1. MnNiZn2Te4 (No. 25), P(Te) (next to 2 Mn and 2 Zn), under +2% of biaxial strain in the (001) plane ({001} on the underlying tetragonal axes), 25% P: DFT (PBEsol) (remark: doubtful: the moment doesn't fit the electron count, so bands are partly filled on this k-mesh) net magnetic moment of the simulation cell (spin only) 3.199 Bohr magnetons, maximum spin magnetic moment on a single atom 3.310 Bohr magnetons
2. epsilon-FeSi-type nickel monosilicide(001) slab, 6.7 Å film: DFT (PBEsol) surface energy γ 1.12 J m-2
3. HfTiV2O8 (C222): AM05 magnetization M 0.16 μB per atom
4. ZrMoN2 (No. 187): DFT (PBE) average DOS within approximately ±0.4 eV of the Fermi level 0.519 states/eV per atom
5. Sr2ZrTiO6 (No. 99): DFT (PBE) density 5.016 g cm⁻³, ⟨dNN⟩ 2.094 Å, cell length a 5.696 Å, c lattice constant 4.187 Å, mean Sr–neighbor distance (12 nearest neighbors) 2.896 Å
6. MoFe2B4(001) slab (No. 71), 18.8 Å film: DFT-LDA magnetization M 0.26 μB per atom
7. Mg2H2O3 (P-3m1), sheet, 3 layers: PBE+D3(BJ) ionization energy 3.79 eV
8. In4Ga4Se6TeS (No. 38): MACE-MPA-0 (machine-learned potential) formation enthalpy -0.48 eV per atom
9. Pb3GeTeSe3 (No. 8), Cl(Se) (6-fold site), 16.7% Cl: DFT (PBE) c lattice constant 6.176 Å, mean distance between the dopant and its 6 nearest neighbours 3.210 Å, volumetric strain based on volume per atom 0.660 %
10. Ga2AlP3 (No. 44), P(Al)^0, 30-atom cell, from the pure elements: DFT (PBE) (remark: doubtful: it includes the strain energy of another functional's geometry) E_f 3.17 eV
11. Bi2Sc2S3Te3 (No. 8): HSE06 hybrid DFT calculated electronic band gap 1.22 eV
12. Cd3HgS2Se2 (No. 6), Ga(Hg), 1 in 4: PET-OMat-S (machine-learned potential) ΔE_sub -0.69 eV
13. ZrTa3Si2Ge2 (No. 69): PET-OMAD-S (machine-learned potential) G_Hill 56.77 GPa, Young's modulus (Voigt–Reuss–Hill average) 152.7 GPa, ω_max(Γ) of the simulation cell 350.2 cm-1
14. Ga3Al2P5 (No. 160): DFT (PBE) cell length a 3.895 Å, c lattice constant 47.69 Å, density 3.323 g cm⁻³, ⟨dNN⟩ 2.383 Å, shortest interatomic distance 2.381 Å
15. MnPt2Ni9 (No. 10), Cu(Pt), 1 in 4: DFT (PBEsol) cell length a 5.028 Å, cell length b 3.549 Å, c lattice constant 7.954 Å, mean distance between the dopant and its 12 nearest neighbours 2.499 Å, volumetric strain based on volume per atom -1.482 %
16. hexagonal hafnium diboride, Mg(Hf), 25% Mg: revPBE average DOS within approximately ±0.4 eV of the Fermi level 0.151 states/eV per atom